Computed values

At the the study of adsorption in HSE06+D4 (starting from r²SCAN's structures) level, a HfZrN2(10-14) slab (R-3m) shows an E_ads(H) from HSE06+D4 of -0.42 eV, an E_ads(S) from HSE06+D4 of -1.70 eV and a HSE06+D4 adsorption energy difference (H minus S) of 1.28 eV. At the the study of adsorption in HSE06+D4 (starting from r²SCAN's structures) level, a MgNiIr(1 0 1) slab (Imma) shows an E_ads(H) from HSE06+D4 of -0.61 eV. At the the study of adsorption in HSE06+D4 (starting from r²SCAN's structures) level, a Pd3S2(10-11) slab (R32) shows an E_ads(H) from HSE06+D4 of -0.30 eV, an E_ads(S) from HSE06+D4 of -0.02 eV and a HSE06+D4 adsorption energy difference (H minus S) of -0.28 eV. At the the study of adsorption in HSE06+D4 (starting from r²SCAN's structures) level, the (131) surface of Sc3Hf3N5 (Cm) (remark: on one of two sides that nearly tie) shows an E_ads(H) from HSE06+D4 of -0.83 eV. According to the study of adsorption in HSE06+D4 (starting from r²SCAN+rVV10's structures), a HgCdTeSe(11-20) slab (R3m) (remark: at this coverage) has an E_ads(H) from HSE06+D4 of 1.21 eV. At the the study of adsorption in HSE06+D4 (starting from r²SCAN's structures) level, a Ta4CN(1 1 1) slab (C2/m) shows an E_ads(H) from HSE06+D4 of -1.22 eV, an E_ads(N) from HSE06+D4 of -2.66 eV and a HSE06+D4 adsorption energy difference (H minus N) of 1.45 eV. At the the study of adsorption in HSE06+D4 (starting from r²SCAN's structures) level, the (20-1) surface of Sc6CN2 (C2/m) shows an E_ads(H) from HSE06+D4 of -1.52 eV, an E_ads(N) from HSE06+D4 of -2.53 eV and a HSE06+D4 adsorption energy difference (H minus N) of 1.01 eV. At the the study of adsorption in HSE06+D4 (starting from r²SCAN's structures) level, a Zr2TcRu(1 1 0) slab (Fm-3m) shows an E_ads(H) from HSE06+D4 of -1.41 eV. At the the study of adsorption in HSE06+D4 (starting from r²SCAN's structures) level, the (11-21) surface of SmPdIn (P-62m) (remark: on one of two sides that nearly tie) shows an E_ads(H) from HSE06+D4 of -0.70 eV, an E_ads(S) from HSE06+D4 of -2.62 eV and a HSE06+D4 adsorption energy difference (H minus S) of 1.92 eV. At the the study of adsorption in HSE06+D4 (starting from r²SCAN's structures) level, a Cd2GeS4(1 0 1) slab (I-42m) shows an E_ads(H) from HSE06+D4 of 1.03 eV. At the the study of adsorption in HSE06+D4 (starting from r²SCAN+rVV10's structures) level, a Ta3SeI7(10-10) slab (P63mc) shows an E_ads(H) from HSE06+D4 of 0.58 eV. According to the study of adsorption in HSE06+D4 (starting from r²SCAN's structures), the (101) surface of K3VO4 (I-42m) has an E_ads(H) from HSE06+D4 of 0.52 eV.